First-principles data

ωB97X-D3(BJ) predicts that the product complex of the gas-phase ligand exchange Hf(N(CH3)2)4 + AlCl3 → Hf(N(CH3)2)3Cl + Al(N(CH3)2)Cl2 (singlet) has a r(Hf–N) of the scissile bond of 2.34 Å, a MBO of the Hf–N bond that breaks in the reaction of 0.47, a r(Al–Cl) of the scissile bond of 4.88 Å, a MBO of the Al–Cl bond that breaks in the reaction of 0.00, a d(Hf–Cl) for the bond formed by the reaction of 2.43 Å and a MBO of the Hf–Cl bond that forms in the reaction of 1.03.
ωB97X-D3(BJ) gives the gas-phase silylation transition structure for Hf(N(CH$_{3}$)$_{2}$)4 + SiHCl$_{3}$ → Hf(N(CH$_{3}$)$_{2}$)3(SiCl$_{3}$) + HN(CH$_{3}$)$_{2}$ (singlet path) a r(Hf–N) for the bond being broken of 2.17 Å, a Mayer bond order (MBO) of the Hf–N bond being broken of 0.66, a r(H–Si) for the bond being broken of 1.81 Å, a Mayer bond order (MBO) of the H–Si bond being broken of 0.77, a forming Hf–Si bond length of 4.24 Å and a MBO of the forming Hf–Si bond of 0.04.
ωB97X-D3(BJ) predicts that the gas-phase ligand exchange Hf(N(CH3)2)4 + AlCl3 → Hf(N(CH3)2)3Cl + Al(N(CH3)2)Cl2 has a Hf–N interatomic distance for the bond that reacts in the first reactant of 2.05 Å, a Hf–N Mayer bond order in the first reactant (reacting bond) of 1.04, a q(Hf) (Hirshfeld, reactant 1) of 0.70 e, a r(Al-Cl) for the reacting bond of reactant 2 of 2.07 Å, a second-reactant Mayer bond order for the Al–Cl bond that undergoes reaction of 1.27 and a Hirshfeld atomic charge q(Al) in the second reactant of 0.54 e.